[r2SCAN] LaNi5P3 in Cmcm: net magnetic moment = 0.00 μB/atom
[PBEsol] TaIr2Zn in I4/mmm: net magnetic moment = 0.00 μB/atom
[r2SCAN+rVV10] Lu(OH)2Cl in P21/m: net magnetic moment = 0.00 μB/atom
[r2SCAN+rVV10] chalcopyrite-type NaPN2: net magnetic moment = 0.00 μB/atom
[r2SCAN] Au2Al in Pnma: net magnetic moment = 0.00 μB/atom
[r2SCAN] Ti3ZnAl in I4mm (remark: the magnetic order is undecided): net magnetic moment = 0.17 μB/atom
[r2SCAN] TiNbMo2 in Fm-3m: net magnetic moment = 0.00 μB/atom
[rev-vdW-DF2] thallium antimony telluride (TlSbTe2) in R-3m: net magnetic moment = 0.00 μB/atom